DFT results

Crystal & Case & Method & Remark & Result \\
\hline
bare W(110) slab & reaction Si(OH)(OtBu)3 → Si(OtBu)3* + OH* (Si(OH)(OtBu)3 = tris(tert-butoxy)(hydroxy)silane) at a full inhibitor layer of butanethiol (bound by BuSH → C4H9S* + ½ H2; 6.1 per nm²), less one molecule per cell,, supercell area of 1.48 nm² & rev-vdW-DF2//r2SCAN+rVV10 & not checked against measurements; a surface atom is drawn up, over an unknown barrier; from a constrained structure, not a true saddle; its electronic state is in doubt; the reference layer relaxed to a lower form & TS energy relative to separated reactants 6.92 eV; barrier height measured from the adsorbed state 7.57 eV; E$_{TS}$(inhibited) − E$_{TS}$(uninhibited), each at its best site 8.43 eV \\
amorphous HfO2 with 6.7 OH per nm², carrying the product of O-H* + MoCp2H2 → O-MoH(C5H5)2* + H2 & reaction MoH(C5H5)2* + H2 → MoH2(C5H5)2* + H* (with that H on an atom that held the fragment), 1.19 nm² cell & r2SCAN+rVV10 & not checked against measurements; one patch of a glass that a learned potential made; the saddle may be that of another motion & TS energy relative to separated reactants 1.07 eV \\
bare Ru(0001) & reaction Ru(tmm)(CO)3 → Ru(tmm)(CO)3* (between the inhibitors; Ru(tmm)(CO)3 = tricarbonyl(trimethylenemethane)ruthenium) at a full inhibitor layer of FC6H4NH2 (bound by FC6H4NH2 → C6H5NF* + ½ H2; 2.5 per nm²), less one molecule per cell,, 1.57 nm² cell & rev-vdW-DF2//r2SCAN+rVV10 & not checked against measurements; the top may be a constrained point on the way into the layer & TS energy relative to separated reactants 0.15 eV; barrier height measured from the adsorbed state 0.36 eV \\